First-principles data

- hydroxylated α-cristobalite SiO2(101) (single silanols, 4.9 OH/nm²), reaction Sn-O-H* + GaMe3 → Sn-O-GaMe2* + CH4 (next cycle's ligand exchange; following O-H* + SnCl4 → O-SnCl3* + HCl and then O-SnCl3* + H2O → O-SnCl2(OH)* + HCl and then O-SnCl2(OH)* + H2O → O-SnCl(OH)2* + HCl and then O-SnCl(OH)2* + H2O → O-Sn(OH)3* + HCl; the grafted Sn is bonded to one O and one OH of the surface), 1.63 nm² cell: HSE06-D3(BJ)//r²SCAN+rVV10 (remark: the starting surface has a lower form) slab LUMO energy relative to vacuum after the reaction step (any gaseous product removed) -2.54 eV